Simulation summary

## monoclinic Pb$_3$(AsO$_4$)$_2$ in P2$_1$/c
perturbation theory (r2SCAN) results
electronic relative permittivity ε$_{el}$ provided to AMSET: 4.5

## NbCoSn half-Heusler
perturbation theory (r2SCAN) results
electronic relative permittivity ε$_{el}$ provided to AMSET: 22.0

## rhombohedral ZnAlAsS in R3m
perturbation theory (r2SCAN) results
electronic relative permittivity ε$_{el}$ provided to AMSET: 6.8

## tetragonal SrCu$_2$O$_2$ in I4$_1$/amd
perturbation theory (r2SCAN+U) results
electronic relative permittivity ε$_{el}$ provided to AMSET: 5.1

## α-BiB$_3$O$_6$
perturbation theory (r2SCAN) results
electronic relative permittivity ε$_{el}$ provided to AMSET: 3.3

## barium cerium selenide (Ba3CeSe7) in Imm2
perturbation theory (r2SCAN) results
electronic relative permittivity ε$_{el}$ provided to AMSET: 7.2

## monoclinic Mg$_2$CdZn$_2$Te$_5$ in C2, temperature: 900, bands: hse06, carriers: holes, doping: 19
perturbation theory (r2SCAN) results
electronic relative permittivity ε$_{el}$ provided to AMSET: 6.4

## chalcopyrite CdSnP$_2$ in I$\bar{4}$2d
perturbation theory (r2SCAN) results
electronic relative permittivity ε$_{el}$ provided to AMSET: 10.6

## rhombohedral GaAlAsP in R3m
perturbation theory (r2SCAN) results
electronic relative permittivity ε$_{el}$ provided to AMSET: 8.9

## orthorhombic NaSb$_3$O$_4$Br$_2$ in Amm2
perturbation theory (r2SCAN) results
electronic relative permittivity ε$_{el}$ provided to AMSET: 5.5

## AlSb in F-43m
perturbation theory (r2SCAN) results
electronic relative permittivity ε$_{el}$ provided to AMSET: 10.2

## tetragonal ordered Mg$_{0.2}$Zn$_{0.8}$Te in I$\bar{4}$, temperature: 900, bands: hse06, carriers: holes, doping: 19
perturbation theory (r2SCAN) results
electronic relative permittivity ε$_{el}$ provided to AMSET: 7.1

## wurtzstannite Cu$_2$ZnSnS$_4$
perturbation theory (r2SCAN) results
electronic relative permittivity ε$_{el}$ provided to AMSET: 8.8

## LiBiPd2O4 in P4/nmm
perturbation theory (r2SCAN) results
electronic relative permittivity ε$_{el}$ provided to AMSET: 8.4

## tetragonal MgGa$_2$SnN$_4$ in I$\bar{4}$2m
perturbation theory (r2SCAN) results
electronic relative permittivity ε$_{el}$ provided to AMSET: 5.7

## hexagonal RbYTe$_2$ in P6$_3$/mmc
perturbation theory (r2SCAN) results
electronic relative permittivity ε$_{el}$ provided to AMSET: 5.8